PET-MAD-S 1.6+D3(BJ) (machine-learned potential) run on ordered In0.5Al0.5Sb0.5As0.5 [P3m1, trigonal] finished: volume per atom = 28.5 A^3/atom
r2SCAN meta-GGA run on ZnGaAsS [R3m], (11-20) surface, 17.6 Å film finished: E_surf = 0.59 J m-2
HSE03 run on Ti4BaS8 [R-3m, rhombohedral], neutral interstitial Ba, 26-atom supercell finished: density of states within about 0.4 eV of the Fermi energy = 0.483 states/eV per atom
DFT (PBEsol) run on Zr5NbC5 [C2/m] finished: formation enthalpy = -0.83 eV per atom
r²SCAN+D3(BJ) run on ordered Sn0.3125Ge0.6875 [Pm, monoclinic], In atom occupying a Sn lattice site (site 5 of 5), 1 out of 10 finished: substitutional energy = 0.08 eV
HISS run on MoV2Ti, slab cut parallel to the (110) plane, approximately 9 Å thick, with Ta on the outermost Ti sites finished: density of states within about 0.2 eV of the Fermi energy = 0.842 states/eV per atom
PET-OMat-S (machine-learned potential) run on Pt2Mg4YSr [Pm, monoclinic] finished: volume per atom = 23.3 A^3/atom
PBEsol+D3(BJ) run on ordered In0.125Ga0.875P0.625As0.375 [Cm, monoclinic], Ge atom occupying a Ga lattice site (site 6 of 7), 14.3% Ge substitution finished: calculated energy separation between the highest filled and lowest empty states = 0.000 eV
r²SCAN+D3(BJ) run on TiNb2Se6 [C2/m, monoclinic], 2D form, 1 layer thick finished: formation enthalpy = -0.96 eV per atom
vdW-DF2 run on TiGeO4 [Pmc21, orthorhombic], Cl atom occupying an O lattice site (next to 2 Ge and 1 Ti), 1 out of 16 (remark: doubtful: it includes the strain energy of another functional's geometry) finished: substitutional energy = 3.27 eV
HSE06 hybrid DFT run on Al2AgV(110) surface [P4/mmm, tetragonal], 7.8 Å slab finished: density of states within about 0.2 eV of the Fermi energy = 0.325 states/eV per atom
MACE-MPA-0 (machine-learned potential) run on AlYN2 [P-4m2, tetragonal], neutral Y on the Al site, 32-atom supercell, referenced to the pure elements finished: formation energy E_f = -0.97 eV
PBEsol+U run on ScInCrF6 [C2] (remark: doubtful) finished: m_e* = 3.73 m_e
DFT-LDA run on PdRb2H2 [I4/mmm, tetragonal] finished: volume per atom = 21.2 A^3/atom
DFT (PBEsol) run on ZnNiCoHf [F-43m, cubic] finished: volume per atom = 13.2 A^3/atom
r²SCAN+rVV10 run on CuCo9WTa [R3m, rhombohedral] finished: density of states within about 0.4 eV of the Fermi energy = 0.741 states/eV per atom, spin polarization P close to the Fermi level = -61.11 %, largest single-site spin moment (m_max) = 1.632 μB